First-principles data

CH2CH2I(ads) on Ir(111) with an initial acetylacetonate coverage of 3.1 per nm², 1.61 nm² cell, acac: acetylacetonate / rev-vdW-DF2 (remark: the layer rearranges into a higher form than its reference, and a lower one may exist; an adsorbed state may be short-lived; the layer has a lower arrangement that the search missed; the search may have missed a lower arrangement of the layer) / total net Bader charge summed over the adsorbate atoms: -0.22 e / adsorbate-induced work function change: 0.53 eV / highest harmonic wavenumber of the adsorbate: 3081 cm⁻¹